Calculated properties

Within DFT (PBEsol), a (110)-oriented surface of zinc blende BP (11.2 Å thick) is found to have an EA of 5.40 eV.

A (11-20)-oriented surface of Al2CO in P-6m2 (3.5 Å thick) was studied in HSE06@PBE, where its EA equals 2.99 eV.

A (100)-oriented surface of Na2TeO3 in Pma2 (5.3 Å thick) was studied in r2SCAN meta-GGA, where its EA equals 0.94 eV.

Within HSE06@PBE, a 2D sheet of MoSeTe in Cm (layer count 2) (remark: doubtful) is found to have an EA of 3.77 eV.

Within PBE+D3(BJ), a 2D sheet of silver indium iodide (AgInI4) in P2/m (layer count 2) is found to have an EA of 4.95 eV.

The (110) surface of MgTe in F-43m (16.1 Å film) was studied in HSE06 hybrid DFT, where its EA equals 3.17 eV.

A 2D sheet of Bi4Sb2Te9 was studied in DFT (PBEsol), where its EA equals 4.41 eV.

The (010) surface of alpha-PbO2-type GeO2 in Pbcn (5.4 Å film) was studied in PBE0@PBE, where its EA equals 5.57 eV.

A sheet of Cd2I3Cl in R-3m (1 layer) was studied in optB86b-vdW, where its EA equals 4.23 eV.

Within HSE06@PBE, a 2D sheet of rhombohedral BN (layer count 3) (remark: doubtful) is found to have an EA of 0.84 eV. When BN (cubic, F-43m) is measured, the electron affinity is -0.3 eV.

A (010)-oriented surface of SnGeSi4 in Imm2 (6.1 Å thick hydrogen-passivated film) was studied in PW91, where its EA equals 3.52 eV.

Within DFT (PBEsol), a sheet of Bi2Te3 is found to have an EA of 4.46 eV.